We ran HSE06 on V4SnB2Se (space group P-6m2, no. 187) and found that its density of states within about 0.2 eV of the Fermi energy is 0.411 states/eV per atom.

We ran SCAN+rVV10 on MgY2ScN (space group P4/mmm, no. 123) and found that its density of states within about 0.2 eV of the Fermi energy is 0.568 states/eV per atom.